compound	space group	system	theory	remark	result
Cu₂MgSiTe₄	#121	at T = 300 K	r2SCAN+rVV10	-	third-order force as a percentage of the second-order force for classical thermal displacements 21; percentage of the inverse lifetime of heat-carrying phonons due to four-phonon collisions 18; tunnelling contribution as a percentage of thermal conductivity 1
SmSnF₇	#14	at T = 300 K	r2SCAN	-	median mean free path of heat-carrying phonons 23 nm; thermal-conductivity-weighted median phonon group velocity 2.7 km/s; median τ of heat-carrying phonons 8.5 ps
MgCdGe₂As₄	#82	at T = 300 K	r2SCAN+rVV10	-	phononic part of the thermal conductivity 8.4 W/mK; lattice thermal conductivity κ_pure of isotopically pure material 8.6 W/mK; κ_lat (grain size 100 nm) 3.7 W/mK; phononic thermal diffusivity 5.4 mm²/s; constant-volume volumetric heat capacity ρc_v 1.56 MJ/(m³ K); heat-capacity-weighted phonon–phonon linewidth in per cent of frequency 0.87
24R-SiC	R3m	at 300 K	r2SCAN	-	median mean free path of heat-carrying phonons 620 nm; thermal-conductivity-weighted median phonon group velocity 7.0 km/s; median τ of heat-carrying phonons 98 ps
KCdSb	#129	-	HSE06+SOC	-	intrinsic S at room temperature -95 μV/K; intrinsic S at 600 K -83 μV/K; intrinsic S at 900 K -70 μV/K
Ca₂ZnPN	#11	-	r2SCAN+SOC	-	intrinsic S at 600 K 516 μV/K; intrinsic S at 900 K 372 μV/K
Mn₃PS₈	#166	at T = 600 K	r2SCAN+rVV10	-	κL,a 21 W/mK; phonon thermal conductivity along b 21 W/mK; lattice part of the thermal conductivity along c 1.4 W/mK
Sr3Mn2O7	I4/mmm	at 300 K	r2SCAN+U	-	lattice thermal conductivity along the a axis within a single 100 nm grain 7.2 W/mK; b-axis κph within one 100 nm crystallite 7.2 W/mK; intragrain lattice thermal conductivity along c for a grain size of 100 nm 2.8 W/mK
Y2Be2GeO7	P-421m	-	r2SCAN	-	high-frequency edge of the phonon DOS 1030 1/cm; highest long-wavelength LO phonon frequency ωLO 1023 1/cm; average phonon wavenumber 451 1/cm; Debye temperature from the mean phonon frequency 865 K; largest gap in the vibrational density of states (VDOS) 55 1/cm; zero-point energy 83.9 meV per atom
Sr₂CdAs₂	#36	negative charge carriers (e⁻)	r2SCAN+SOC	-	Seebeck coefficient α for a doping density of 1e+18/cm³ at room temperature -246 μV/K; Seebeck coefficient α for a doping density of 1e+19/cm³ at room temperature -91 μV/K; Seebeck coefficient α for a doping density of 1e+20/cm³ at room temperature -28 μV/K
Ag₂B₂SeS₃	#5	-	r2SCAN	signs depend on the cell's orientation	e14 coefficient -0.13 C/m²; e16 coefficient -0.17 C/m²; e21 coefficient -0.32 C/m²; e22 coefficient -0.01 C/m²; e23 coefficient 0.27 C/m²; e25 coefficient 0.05 C/m²
As₂TeSe₂	#160	-	HSE06+SOC	-	intrinsic S at 600 K -138 μV/K; intrinsic S at 900 K -112 μV/K
MoRuP	Pnma	-	r2SCAN	-	high-frequency edge of the phonon DOS 442 1/cm; average phonon wavenumber 240 1/cm; Debye temperature from the mean phonon frequency 460 K; largest gap in the vibrational density of states (VDOS) 59 1/cm; zero-point energy 44.6 meV per atom; cv at 298 K 0.290 kJ/(kg K)
Mg₂Ir₅B₂As	#127	negative charge carriers (e⁻)	r2SCAN+SOC	The undoped crystal's own electrons and holes change the coefficient by 10 μV/K or more up to 10²¹ per cm³ at 300 K, up to 10²¹ at 600 K and up to 10²¹ at 900 K, and the second set's often at heavier doping and lower temperature too. Those values hang on the overlap, and on giving electrons and holes the same relaxation time. r2SCAN can close a real gap	Seebeck coefficient α for a doping density of 1e+18/cm³ at room temperature -3 μV/K; Seebeck coefficient α for a doping density of 1e+19/cm³ at room temperature -3 μV/K; Seebeck coefficient α for a doping density of 1e+20/cm³ at room temperature -3 μV/K; Seebeck coefficient α for a doping density of 1e+21/cm³ at room temperature -3 μV/K
MgTeO₄	#13	at T = 300 K	r2SCAN	-	lattice thermal conductivity along the a axis within a single 100 nm grain 6.6 W/mK; b-axis κph within one 100 nm crystallite 6.5 W/mK; intragrain lattice thermal conductivity along c for a grain size of 100 nm 9.4 W/mK
MgAl₂Se₄	#166	at T = 300 K	r2SCAN+rVV10	-	phononic part of the thermal conductivity 11 W/mK; lattice thermal conductivity κ_pure of isotopically pure material 12 W/mK; κ_lat (grain size 100 nm) 6.8 W/mK; phononic thermal diffusivity 7.2 mm²/s; constant-volume volumetric heat capacity ρc_v 1.57 MJ/(m³ K); heat-capacity-weighted phonon–phonon linewidth in per cent of frequency 0.96
MgCd3Te4	P-43m	-	r2SCAN+rVV10 and r2SCAN	-	wavenumber of the most intense Raman band 136 1/cm; Raman peak area percent (strongest line) 53; scattering efficiency of the strongest Raman line 74 ×10⁻⁹ per cm per sr; Raman efficiency (total) 140 ×10⁻⁹ per cm per sr; ⟨ε∞⟩ 6.69
RhAsO₄	#109	negative charge carriers (e⁻)	HSE06+SOC	-	Seebeck coefficient α for a doping density of 1e+18/cm³ at 600 K -518 μV/K; Seebeck coefficient α for a doping density of 1e+19/cm³ at 600 K -322 μV/K; Seebeck coefficient α for a doping density of 1e+20/cm³ at 600 K -142 μV/K
Ba2SrTeO6	R-3	-	HSE06	-	ε∞ 3.50; index of refraction 1.87; n_max − n_min 0.010; sub-gap reflectivity R 0.092; αel 17.3 Å³ per formula unit
CoIn₂GeO₆	#146	at T = 600 K	r2SCAN+U	-	phononic part of the thermal conductivity 4.5 W/mK; lattice thermal conductivity κ_pure of isotopically pure material 4.5 W/mK; κ_lat (grain size 100 nm) 3.2 W/mK; phononic thermal diffusivity 1.3 mm²/s; constant-volume volumetric heat capacity ρc_v 3.46 MJ/(m³ K); heat-capacity-weighted phonon–phonon linewidth in per cent of frequency 4.0
Y₃Mg₂TiS₈	#166	-	r2SCAN	-	high-frequency edge of the phonon DOS 389 1/cm; highest long-wavelength LO phonon frequency ωLO 389 1/cm; average phonon wavenumber 212 1/cm; Debye temperature from the mean phonon frequency 407 K; largest gap in the vibrational density of states (VDOS) 13 1/cm; zero-point energy 39.4 meV per atom
CuCrHfS₄	#8	at T = 600 K	r2SCAN	-	third-order force as a percentage of the second-order force for classical thermal displacements 27; percentage of the inverse lifetime of heat-carrying phonons due to four-phonon collisions 18; tunnelling contribution as a percentage of thermal conductivity 10
Tm₂O₂(CN₂)	#164	-	HSE06	-	ε∞ 3.65; index of refraction 1.91; n_max − n_min 0.293; sub-gap reflectivity R 0.098; αel 10.3 Å³ per formula unit
Zn4Se3S	P-43m	at 600 K	r2SCAN	-	median mean free path of heat-carrying phonons 97 nm; thermal-conductivity-weighted median phonon group velocity 2.5 km/s; median τ of heat-carrying phonons 39 ps